Calculated properties

Within DFT-PBE, PbNbCSn (P3m1) (2 GPa) (remark: doubtful) is found to have a lattice constant c of 8.429 Å, a shortest distance from Nb to its first shell of neighbours of 1.982 Å and a longest distance from Nb to its first shell of neighbours of 1.982 Å.
LN (LiNbO3) (C2/m) (+0.8% uniaxial strain parallel to [100]) was studied in DFT-PBEsol, where its lattice constant a equals 5.059 Å, its lattice constant b equals 9.589 Å, its lattice constant c equals 5.041 Å, its density equals 4.108 g/cm³, its mean distance to the nearest neighbour equals 1.970 Å and its shortest distance from Li to its first shell of neighbours equals 2.038 Å. In experiments on unstrained LiNbO3 (R3c), the density is 4700 kg/m³ (single crystal, trigonal 3m).